| formula | system | functional | remark | log10 of the reaction probability per collision from the gas (300 °C, if the layer doesn't block it) |
|---|---|---|---|---|
| the reaction CH3CH(CH3)OH* → CH3C(CH3)OH* + H* on Ru(0001) precovered with 3.1 Me-amd per nm² | 1.59 nm² cell, Me-amd: N,N'-dimethylacetamidinate | harmonic transition-state theory on RPBE//rev-vdW-DF2 | the barrier may be too high, as the path starts above the reactants' lowest state; may be too fast, as any rise to the separated fragments isn't counted | -36.6 |
| the reaction chd* → cyclo[CH2CHCHCHCHCH]* + H* on Mo(110) precovered with 2.7 CH2CHCH2 per nm² | 1.12 nm² cell, chd: 1,3-cyclohexadiene | harmonic transition-state theory on RPBE//rev-vdW-DF2 | the layer rearranges into a higher form than its reference, and a lower one may exist; any barrier to entering the layer is left out; may be too fast, as any rise to the separated fragments isn't counted | -7.7 |
| elementary step Rh(CH₂CHCH₂)₃* → Rh(CH₂CHCH₂)₂* + CH₂CHCH₂* on Rh(111) at an I precoverage of 3.8 nm⁻² | slab cell with a surface area of 1.57 nm² | harmonic transition-state theory on r²SCAN+rVV10//rev-vdW-DF2 | the same calculation in rev-vdW-DF2 missed its lab check on clean surfaces' barriers; any barrier to entering the layer is left out; only an estimate, as no saddle converged; the slab's lower magnetic state isn't used | 0.0 |
| the reaction H2O* → OH* + H* on Ir(111) precovered with 2.9 CH2CHCH2 per nm² | 1.03 nm² cell | harmonic transition-state theory on r²SCAN+rVV10//rev-vdW-DF2 | the same calculation in rev-vdW-DF2 missed its lab check on clean surfaces' barriers; any barrier to entering the layer is left out | -3.3 |